Computed values

Crystal, System, Method, Remark, Result
gaseous PtBr2⁺, "doublet, cation of: platinum dibromide", ωB97X-D3(BJ), a ground state's spin is unsure, Hirshfeld charge on the Pt atom 0.59 e; least positive Hirshfeld charge on one Br atom 0.14 e; most positive Hirshfeld charge on one Br atom 0.26 e; Hirshfeld spin population on the Pt atom 0.48; lowest Hirshfeld spin population on one Br atom 0.11; highest Hirshfeld spin population on one Br atom 0.41
gaseous PtF⁻, "singlet, anion of: platinum monofluoride", ωB97X-D3(BJ), -, Hirshfeld charge on the Pt atom -0.59 e; Hirshfeld charge on the F atom -0.41 e
gaseous Pt(CO)3⁺, "doublet, cation of: tricarbonylplatinum", ωB97X-D3(BJ), -, Hirshfeld charge on the Pt atom 0.40 e; Hirshfeld charge on each carbonyl ligand 0.20 e; Hirshfeld spin population on the Pt atom 0.71; Hirshfeld spin population on each carbonyl ligand 0.09
gaseous PtMe(cod)⁻, "singlet, rearranged, anion of: (1,5-cyclooctadiene)(methyl)platinum", ωB97X-D3(BJ), -, Hirshfeld charge on the Pt atom -0.03 e
gaseous PtCl⁻, "singlet, anion of: platinum monochloride", ωB97X-D3(BJ), -, Hirshfeld charge on the Pt atom -0.54 e; Hirshfeld charge on the Cl atom -0.46 e
gaseous PtF5⁻, "singlet, anion of: platinum pentafluoride", ωB97X-D3(BJ), -, Hirshfeld charge on the Pt atom 0.73 e; least positive Hirshfeld charge on one F atom -0.38 e; most positive Hirshfeld charge on one F atom -0.23 e
gaseous PtCl(CO)2⁺, "singlet, cation of: dicarbonylchloroplatinum", ωB97X-D3(BJ), -, Hirshfeld charge on the Pt atom 0.57 e; Hirshfeld charge on the Cl atom -0.07 e; least positive Hirshfeld charge on one carbonyl ligand 0.23 e; most positive Hirshfeld charge on one carbonyl ligand 0.27 e
gaseous Pt(PF3)3⁻, "doublet, anion of: tris(trifluorophosphine)platinum", ωB97X-D3(BJ), -, Hirshfeld charge on the Pt atom -0.17 e; Hirshfeld charge on each trifluorophosphine ligand -0.28 e; Hirshfeld spin population on the Pt atom 0.27; Hirshfeld spin population on each trifluorophosphine ligand 0.24
gaseous PtMe2(cod)⁻, "doublet, anion of: (1,5-cyclooctadiene)dimethylplatinum", ωB97X-D3(BJ), more diffuse functions might bind the anion more; the ion is at best metastable, "Hirshfeld charge on the Pt atom 0.34 e; Hirshfeld charge on each methyl ligand -0.33 e; Hirshfeld charge on the 1,5-cyclooctadiene ligand -0.69 e; Hirshfeld spin population on the Pt atom 0.30; Hirshfeld spin population on each methyl ligand 0.05; Hirshfeld spin population on the 1,5-cyclooctadiene ligand 0.60"
gaseous Pt(PF3)4⁺, "doublet, cation of: tetrakis(trifluorophosphine)platinum", ωB97X-D3(BJ), -, Hirshfeld charge on the Pt atom 0.09 e; Hirshfeld charge on each trifluorophosphine ligand 0.23 e; Hirshfeld spin population on the Pt atom 0.43; Hirshfeld spin population on each trifluorophosphine ligand 0.14
gaseous PtI3⁻, "singlet, anion of: platinum triiodide", ωB97X-D3(BJ), -, Hirshfeld charge on the Pt atom 0.04 e; least positive Hirshfeld charge on one I atom -0.39 e; most positive Hirshfeld charge on one I atom -0.25 e
gaseous PtCp(OH)⁺, "doublet, cation of: (cyclopentadienyl)(hydroxo)platinum", ωB97X-D3(BJ), -, Hirshfeld charge on the Pt atom 0.56 e; Hirshfeld charge on the cyclopentadienyl ligand 0.53 e; Hirshfeld charge on the hydroxo ligand -0.09 e; Hirshfeld spin population on the Pt atom 0.58; Hirshfeld spin population on the cyclopentadienyl ligand 0.31; Hirshfeld spin population on the hydroxo ligand 0.11